Simulation summary

DD-PBE0 gives a water molecule taken up intact or as two OH groups by an amorphous oxide of indium, gallium and zinc in the atomic ratio 1:1:2 (Fermi level set to the conduction-band minimum, against water vapor) (remark: a learned potential made the glass; not checked against measurements, and a related check on crystals missed; without dispersion) a site-to-site standard deviation of the formation energy at void-adjacent sites for the dissociated form (two OH), q = 0 of 0.36 eV.